WNbTa2C3 (R3m), point defect Cr_Nb, 1 in 4 by hybrid DFT (HSE06) -> density of states within about 0.4 eV of the Fermi level 0.296 states/eV per atom, spin polarisation near the Fermi level 3.03 %, net spin moment of the cell 2.128 μB, largest spin moment on one atom 2.490 μB
Au6SrBa3 (Amm2) by DFT (r2SCAN) -> density of states within about 0.4 eV of the Fermi level 0.458 states/eV per atom, energy of mixing from Ba2Au3 and Sr2Au3 in the Cmcm structure 18.98 meV/atom
ReMoTiS6, point defect Va_S× (next to 2 Mo and 1 Ti) in a sheet, 27-atom cell by hybrid DFT (HSE06) -> density of states within about 0.4 eV of the Fermi level 0.150 states/eV per atom
Pt3TaTi2 (Imma), point defect Nb_Ti (next to 8 Pt, 2 Ta and 2 Ti), 1 in 12 by DFT (r2SCAN) -> density of states within about 0.4 eV of the Fermi level 0.771 states/eV per atom